{"compound": "adsorption structure of TaF5 on unterminated cubic TaN(100), distorted", "system": "associative (non-dissociative) adsorption at 0.65 nm⁻²", "method": "r2SCAN+rVV10", "remark": "distant slab atoms move, so it may depend on the cell's size; the thin slab distorts; the surface is metastable, as it has a lower form", "shortest F(adsorbate)-Ta(surface) bond length [Å]": 2.14, "shortest Ta(adsorbate)-N(surface) bond length [Å]": 2.10, "largest change in Ta-F bond length on adsorption [Å]": 0.216}